At the non-spin-polarized r²SCAN+rVV10//rev-vdW-DF2 in VASP level, Al(CH$_3$)$_2$ClI* → Al(CH$_3$)$_2$I* + Cl* on Al$_3$Sc(111) (remark: the same calculation in rev-vdW-DF2 missed its lab check; these minima needn't be the lowest) shows a forward reaction barrier relative to the local minimum directly before the TS of 0.336 eV and a reverse activation barrier from the local minimum immediately after the transition state of 0.474 eV.
According to rev-vdW-DF2, CH$_3$C(CH$_3$)N* + O* → CH$_3$C(CH$_2$)N* + OH* on Mo(321) (remark: not checked against measurements) has a reaction energy with each species adsorbed separately of 0.02 eV.
At the r²SCAN-D4//ωB97X-D3(BJ) level, gaseous WOCl4(AsH3) (name: (arsine)tetrachlorooxotungsten) (remark: not checked against measurements) shows a vertical ionization potential of 9.93 eV, a vertical electron affinity (VEA) of 2.94 eV, an adiabatic electron affinity EA_ad of 3.21 eV and a first VDE of the corresponding monoanion of 3.37 eV.
According to rev-vdW-DF2, atomic F adsorbed on Si-terminated tetragonal MoSi2(112) precovered with 12.1 F per nm² (1.24 nm² cell) (remark: the surface itself rearranges; the layer rearranges into a higher form than its reference, and a lower one may exist; may include a further rebuilding of the surface) has a net charge of the adsorbed species by Bader analysis of -0.83 e, a ΔΦ (after minus before adsorption) of 0.16 eV and a maximum harmonic vibrational wavenumber of the adsorbate of 657 cm⁻¹.